Calculated properties

CaCd(SeCN)4 [P-1]; hybrid DFT (HSE06); computed smallest valence-to-conduction band separation at the same k-point 3.97 eV
SrPb(TeO3)2 [Pm]; rev-vdW-DF2; formation energy -1.62 eV/atom
Ruddlesden–Popper NaYTiO4 [P-421m], temperature: 300; DFT (r2SCAN); LTC in the direction of easiest heat flow at room temperature from the phonon Boltzmann equation at the r2SCAN level 2.94 W/m-K; average lattice thermal conductivity κL at room temperature without isotope scattering (Boltzmann transport equation, r2SCAN) 2.47 W/m-K; four-phonon contribution to the total scattering rate of heat-carrying phonons at room temperature (BTE, r2SCAN) 15 %; phonon mean-free-path at a normalised accumulated thermal conductivity of 0.5 at room temperature (Peierls–Boltzmann equation, r²SCAN) 15.3 nm
Ca2ZnGa2Si [P-6m2]; linear response in PBEsol; λep 0.34
La5ThIn2 intermetallic [I4/mmm]; DFT (r2SCAN); magnetic moment per atom 0.00 μB per atom
Sc2MoO6 [R3]; r2SCAN+rVV10; magnetic moment per atom 0.00 μB per atom
LiMoAlSi (lithium molybdenum aluminum silicide) [F-43m]; DFT (r2SCAN); formation energy 0.03 eV/atom
Cd12Si23C23 [P3m1]; DFT-PBEsol; ρ_calc 5.20 g cm⁻³; electronic density of states at the Fermi level N(EF) 0.07 per eV per atom
ScFePtGa7 intermetallic [I4mm]; DFT (r2SCAN); maximum local moment m_max 2.18 μ_B; magnetization 0.00 T; absolute value of the spin polarization at EF 0.0 %; ferromagnetic stabilization energy relative to the lowest competing magnetic order -25 meV per magnetic atom
RbHgGeF6 [C2/m]; hybrid DFT (HSE06); computed electronic band gap 4.11 eV
Ba3Sc2H2O5 [I4/mmm]; r2SCAN+rVV10; formation energy -2.85 eV/atom
γ-CuBr [F-43m]; DD-r2SCANH with spin-orbit coupling; DD-r²SCANH direct–fundamental gap difference Eg,dir − Eg 0.00 eV
Bi2HgTe2Se2 [R-3m]; optB88-vdW; magnetic moment per atom 0.00 μB per atom
TaSeS [P3m1]; r2SCAN+rVV10; computed electronic band gap 0.00 eV; vs experimental value: TaSeS (1T, P-3m1): band gap = 0 eV (a metal, no gap)
AcN (actinium nitride) [Fm-3m]; r2SCAN with spin-orbit coupling; energy gap at the r²SCAN level with spin–orbit interaction 0.00 eV
C15 YAl2; DFT (r2SCAN); average C_abs/V of a small sphere in water (λ = 700–1350 nm) 4.0 μm² per μm³; average C_abs/V of a small sphere in water (λ = 400–700 nm) 12.7 μm² per μm³
PtAg4AlO2 (platinum silver aluminum oxide) [P-3m1]; DFT-PBEsol; logarithmically averaged phonon energy ħω_log 13.5 meV; λ⟨ω²⟩ 69 meV²
CsCrCl3 (cesium chromium chloride) [Pm-3m]; r2SCAN+rVV10; maximum local moment m_max 3.55 μ_B; magnetization 0.37 T; absolute value of the spin polarization at EF 100 %; ferromagnetic stabilization energy relative to the lowest competing magnetic order 35 meV per magnetic atom; vs experimental value: CsCrCl3 (phase not stated): ordered moment = 3.2 μB (for Cr, neutron diffraction)
Ag3BeTeI3 [R3m]; DFT (r2SCAN); ρ_calc 5.44 g cm⁻³; decomposition energy ΔEd (compound minus competing phases) 79 meV/atom; cohesive energy Ec 2.59 eV/atom
KTa(BO3)2 [R-3]; DFT (r2SCAN); r2SCAN electronic dielectric constant 3.17
NiCr2Se2S2 [C2/m]; hybrid DFT (HSE06); magnetic moment per atom 0.00 μB per atom
Rh5CdZnIn37 intermetallic [P4]; DFT (r2SCAN); formation energy -0.16 eV/atom
CdSiN2 [I-42d]; DFT (r2SCAN); cell volume per atom 11.8 Å³/atom
Sr2HgAs2 (strontium mercury arsenide) [Pmmn]; r2SCAN+rVV10; magnetic moment per atom 0.00 μB per atom
KInS2 (potassium indium sulfide) [R-3m]; G0W0 from r2SCAN (with r2SCAN's spin-orbit coupling added); computed smallest direct gap from G0W0 with spin-orbit coupling 3.40 eV; computed Eg,dir − Eg (G0W0+SOC) 0.15 eV
Sr8H8I5Br3 [Pm]; r2SCAN+rVV10; ρ_calc 4.55 g cm⁻³; decomposition energy ΔEd (compound minus competing phases) 9 meV/atom; cohesive energy Ec 3.39 eV/atom
BaZnH (barium zinc hydride) [P4/nmm]; r2SCAN+rVV10; formation energy -0.23 eV/atom
CuAu-ordered CuGaS2 [P-4m2]; hybrid DFT (HSE06); magnetic moment per atom 0.00 μB per atom
La3ZrSb2 [P-4m2]; DFT (r2SCAN); maximum local moment m_max 0.17 μ_B; magnetization 0.05 T; absolute value of the spin polarization at EF 2 %; ferromagnetic stabilization energy relative to the lowest competing magnetic order 11 meV per magnetic atom
CaBeB2O5 [I-4], gap: HSE06, wavelength: 589, thickness: 500; an independent-particle absorption spectrum (r2SCAN, shifted to HSE06's gap); computed optical absorption edge minus bandgap 0.86 eV; polarization anisotropy of the absorption onset 1.15 eV; optical absorption coefficient α at 589 nm 0.00 per μm; photovoltaic efficiency limit for an absorber thickness of 500 nm 0.0 %; index of refraction at 589 nm 1.52; refractive-index anisotropy at 589 nm 0.018
Ca [P63/mmc]; DFT-PBEsol; logarithmically averaged phonon energy ħω_log 11.5 meV; λ⟨ω²⟩ 33 meV²
2H-LiTaSe2; DFT (r2SCAN); B0 75 GPa